Calculated properties

formula	symmetry	method	formation energy from the elements [eV/atom]
hexagonal NaBeSb	P63/mmc, no. 194	HSE	-0.27